Crystal & Space group & Case & Functional & Remark & Result \\
\hline
Ta2NbO6 & P42/mnm, No. 136 & - & GGA-PBEsol & - & cell volume per atom 11.7 Å³ per atom \\
Mg5La4Y & P4/mmm & (110) surface, 11.0 Å film & r²SCAN+SOC & doubtful: it includes the strain energy of another functional's geometry & E_surf 0.86 J/m2 \\
La2Au4Ga3Al & C222, No. 21 & substitutional Zn on the Au site (site 2 of 3), site fraction 1/12 & HSE & - & DOS within ~0.4 eV of E_F 0.394 states/eV per atom \\
MoNi5 & Cmmm, No. 65 & (100)-oriented surface, thickness t = 3.6 Å & HSE & - & work function Φ 4.91 eV \\
SrCuP & P-6m2, No. 187 & (11-20)-oriented surface, thickness t = 14.1 Å & r²SCAN+SOC & doubtful: it includes the strain energy of another functional's geometry & E_surf 0.98 J/m2 \\
double perovskite Ca2AlTaO6 & - & substitutional S on the O site (site 1 of 3), site fraction 1/24 & RS-DDH & - & computed max. energy gap near E_F 5.643 eV; computed occupied-unoccupied gap 5.643 eV \\
Ba6AgN & R-3, No. 148 & - & HISS & - & DOS within ~0.4 eV of E_F 0.868 states/eV per atom \\
ordered In0.875Ga0.125As & I-4m2, No. 119 & - & revPBE0 & - & computed max. energy gap near E_F 0.977 eV; computed occupied-unoccupied gap 0.977 eV \\
ScPdGa & Pnma, No. 62 & (001)-oriented surface, thickness t = 7.5 Å & SOGGA & - & DOS within ~0.2 eV of E_F 0.798 states/eV per atom \\
SrAu2ZnSn & I-4m2, No. 119 & substitutional Cu on the Zn site, site fraction 1/5 & r²SCAN & - & substitution energy 0.45 eV \\
EuIrSn2 & Cmcm, No. 63 & (001)-oriented surface, thickness t = 11.2 Å & HSE & doubtful: it includes the strain energy of another functional's geometry & E_surf 1.00 J/m2 \\
NbSeTe & R3m & - & rVV10 & - & cell volume per atom 25.4 Å³ per atom \\